compound & symmetry & system & theory & remark & net magnetic moment [μB/atom] \\
\hline
Fe4 Ni1 Pd2 Pt2 & C2/m, no. 12 & - & DFT-PBEsol & - & 1.50 \\
(010)-oriented Co1 Si1 Ti1 surface & P2₁/m, no. 11 & 3.6-Å-thick slab & PBEsol+SOC & - & 0.09 \\
Cr3Ni3C2N2 & Cm & - & BEEF-vdW & - & 0.21 \\
CuS2C2O6F6 & P-1 & sheet, 1 layer & HSE06+D3(BJ) & - & 0.06 \\
Pt1 Rh1 & - & (101̄1) thin film, approximately 9 Å thick, {533} in cubic notation, with cobalt replacing the outermost platinum & DFT-HSE06 & - & 1.20 \\
Co1 Pd1 Pt1 V1 & I4̄m2, no. 119 & - & DFT-r2SCAN & doubtful & 0.09 \\
Co1 Mn3 P4 & Pm, no. 6 & - & DFT-PBEsol & - & 0.08 \\
Cl1 Fe1 O4 W1 & P4/nmm, no. 129 & isolated sheet, 2-layer slab & TASK & not the ground state & 0.71 \\
Co1 Fe3 Ni6 Pt2 & Pm, no. 6 & - & DFT-PBEsol & - & 1.15 \\
SrCoGe2 & R-3m & (11-20) surface, 8.0 Å film & vdW-DF-cx & doubtful & 0.01 \\
(001)-oriented Ga6 Mn5 surface & Immm, no. 71 & 11.8-Å-thick slab & DFT-r2SCAN & - & 1.58 \\
Nb1 O4 V1 & P2/c, no. 13 & - & DFT-r2SCAN & - & 0.33 \\
Fe5As & Cmmm & - & DFT-PBEsol & - & 1.63 \\
Fe8Co2Si & C2/m & (100) surface, 13.7 Å film & DFT-PBEsol & - & 1.97 \\
(101̄0)-oriented F6 Ni1 Sn2 surface & P3̄, no. 147 & 10.1-Å-thick slab & r²SCAN+rVV10 & - & 0.22 \\
Hf2 Se8 Sn1 V1 & P2/m, no. 10 & - & rVV10 & not the ground state & 0.08 \\
(101̄0)-oriented Gd1 Pd1 Sb1 surface & P6₃mc, no. 186 & 3.9-Å-thick slab & PBEsol+U+SOC & - & 2.40 \\
Au2 Co2 Mn2 N1 Ni2 & Fmmm, no. 69 & - & DFT-r2SCAN & - & 1.27 \\
Ti2VSe6 & C2/m & - & DFT (LDA) & - & 0.05 \\
(100)-oriented In1 Ni5 surface & Cmmm, no. 65 & 3.6-Å-thick slab & DFT (LDA) & - & 0.36 \\
(010)-oriented C1 Fe2 Sc2 Sn2 surface & C2/m, no. 12 & 6.7-Å-thick slab & DFT-r2SCAN & - & 0.63 \\
LiCrGe2O6 & C2/c & (010) surface, 8.5 Å film & DFT-r2SCAN & - & 0.30 \\
(110)-oriented Fe1 Ta1 surface & Pm3̄m, no. 221 & 10.7-Å-thick slab & HISS & - & 0.48 \\
(100)-oriented Co2 Cu5 surface & Immm, no. 71 & 3.7-Å-thick slab & MS0 & - & 0.56 \\
Al1 C1 Cr1 Ta1 & - & (101̄0) thin film, approximately 8 Å thick, indexed in the ordered unit cell, with Si on the outermost Al sites & DFT-r2SCAN & - & 0.42 \\
(100)-oriented Cr2 Gd1 Si2 surface & I4/mmm, no. 139 & 3.8-Å-thick slab & DFT-PBEsol & doubtful & 1.28 \\
(101)-oriented Bi2 Fe1 surface & I4/mcm, no. 140 & 6.5-Å-thick slab & DFT-PBEsol & - & 0.76 \\
B1 Co6 Hf2 & Fm3̄m, no. 225 & - & DFT-r2SCAN & - & 0.32 \\
(110)-oriented Cr1 Ir1 surface & P4/mmm, no. 123 & 13.1-Å-thick slab & DFT-r2SCAN & doubtful: the cells may be in different spin or electronic states, so their differences needn't come from the stated change & 1.21 \\
(001)-oriented Eu1 Ir1 Sn2 surface & Cmcm, no. 63 & 15.0-Å-thick slab & DFT-r2SCAN & - & 1.73 \\
BaCoO₃ (barium cobaltite) & Cmcm, no. 63 & - & r²SCAN+rVV10 & - & 0.60 \\
Hf3 Se6 Te2 V1 & Pm, no. 6 & isolated sheet, 1-layer slab & TASK & - & 0.12 \\